transition-state theory on HSE06-D3(BJ)//r2SCAN+rVV10 run on a-Al2O3 with a surface OH coverage of 7.2 per nm², MoO2Cl2 adsorbed on a full inhibitor layer of pivalic acid (bound by tBuCOOH + OH* → C5H9O2* + H2O; 3.6 per nm²), less one molecule per cell,, 1.11 nm² surface unit cell, gas-phase pressure of 10 Pa (remark: not checked against measurements; one patch of a glass that a learned potential made; the slab has a lower form; with estimated vibrations) finished: log10 of the equilibrium fractional coverage by the intact molecule at 400 °C, ignoring reactions = -5.0
transition-state theory on r2SCAN+rVV10 run on methylated amorphous SiO2 as a model for SiOCH, with 2.8 Si–CH3 nm⁻² and 1.4 OH nm⁻², RuO4 adsorbed on a full inhibitor layer of 1,3-dimethylimidazol-2-ylidene (bound by IMe + H* → C5H9N2*; 0.7 per nm²), 1.45 nm² surface unit cell, gas-phase pressure of 10 Pa (remark: not checked against measurements; one patch of a glass that a learned potential made; the slab may have a lower form; with estimated vibrations) finished: log10 of the equilibrium fractional coverage by the intact molecule at 250 °C, ignoring reactions = -7.5
transition-state theory on optB88-vdW//r2SCAN+rVV10 run on bare W(110) surface, Mo(CO)6 adsorbed on a full inhibitor layer of trimethoxy(propyl)silane (bound by Si(nPr)(OMe)3 → SiC5H13O2* + CH2O* + ½ H2; 2.0 per nm²), 1.48 nm² surface unit cell, gas-phase pressure of 10 Pa (remark: not checked against measurements; with estimated vibrations) finished: log10 of the equilibrium fractional coverage by the intact molecule at 250 °C, ignoring reactions = -5.6
transition-state theory on rev-vdW-DF2//r2SCAN+rVV10 run on a-Si3N4 with an areal density of 4.3 per nm² for NH2 and 4.3 per nm² for NH, MoCl5 adsorbed on a full inhibitor layer of octylphosphonic acid (bound by OctPO3H2 + NH2* → PC8H18O3* + NH3; 4.3 per nm²), 1.16 nm² surface unit cell, gas-phase pressure of 10 Pa (remark: not checked against measurements; one patch of a glass that a learned potential made; the slab has a lower form; with estimated vibrations) finished: log10 of the equilibrium fractional coverage by the intact molecule at 400 °C, ignoring reactions = -10.2
transition-state theory on r2SCAN+rVV10 run on bare Ru(0001) surface, tricarbonyl(2,3-dimethylbutadiene)ruthenium adsorbed on a full inhibitor layer of pyridine (bound by pyridine → pyridine*; 2.5 per nm²), 1.57 nm² surface unit cell, gas-phase pressure of 10 Pa (remark: not checked against measurements; it binds more strongly between the inhibitors; with estimated vibrations) finished: log10 of the equilibrium fractional coverage by the intact molecule at 250 °C, ignoring reactions = -8.0